Simulation summary

Q: What does r2SCAN give for the complex formed by Si-site Sc and C-site Cl in 4H-silicon carbide (4H polytype, -2 charge state, C site with 4 Si neighbors at 1.88–1.90 Å and Si site with 4 C neighbors at 1.88–1.89 Å) (remark: such values missed their lab check; the frozen core may make Si's shifts 10 to 20% too large)?
A: The initial-state Si 2p binding-energy shift from the perfect crystal (one atom 2.6 Å from the defect's centre) is 0.34 eV, the initial-state Si 2p binding-energy shift from the perfect crystal (one atom 2.9 Å from the defect's centre) is -1.24 eV, the initial-state Si 2p binding-energy shift from the perfect crystal (one atom 3.0 Å from the defect's centre) is -1.16 eV, the initial-state Si 2p binding-energy shift from the perfect crystal (mean over 3 atoms 3.3 Å from the defect's centre) is -0.73 eV and the initial-state Si 2p binding-energy shift from the perfect crystal (one atom 4.1 Å from the defect's centre) is -0.63 eV.